Calculated properties

S diffusion along the Σ13 (431)[-111] symmetric tilt grain boundary in fcc Cu | r2SCAN (remark: this method missed its lab check) | segregation energy relative to the most stable site in bulk Cu (negative = favourable) -1.09 eV